According to HISS, an O vacancy near the interface of amorphous ZrO2 on amorphous Al2O3 (0.1 Å into the amorphous Al2O3 from interface 1, at a site bonded to 1 Al + 2 Zr) (remark: one site in one model; the glass itself may hold the carrier; the defect moves or rebonds away from this site; a lower structure may be missing; the same calculation in HSE06 missed its lab check) has a +2/+1 CTL referenced to the VBM of amorphous ZrO2 of 5.09 eV.